Simulation summary

rutile MoO$_{2}$, (110) facet, film 13.9 angstroms in thickness
functional: PET-MAD-S 1.6 (machine-learned potential)
surface energy: 1.4 J m-2

GaPdY$_{2}$ [No. 225], (110) facet, film 5.0 angstroms in thickness
functional: r2SCAN
surface energy: 1.1 J m-2